CoAl (Pm-3m)
functional: DFT (r2SCAN)
remark: run without spin, though r2SCAN would give the crystal moments
a-axis lattice constant: 2.822 Å
measured: a = 2.864 Å (β, CsCl type)

clean Ru(0001), reaction RuCpEt(CO)2 → C9H9O2Ru* + H* (by C-H scission; RuCpEt(CO)2 = dicarbonyl(cyclopentadienyl)(ethyl)ruthenium), supercell area of 1.01 nm²
functional: RPBE//r2SCAN+rVV10
remark: r2SCAN+rVV10 missed its lab check on barriers; a lower path may exist
transition-state energy relative to the adsorbed state: 0.37 eV
saddle-point energy relative to the isolated reactants: 0.13 eV